Calculated properties

1. Ca2 Ge4 Pd3 Rh1 [P4̄m2, tetragonal]: OFR2 density of states N(E) averaged over approximately E_F ± 0.4 eV 0.456 states/eV per atom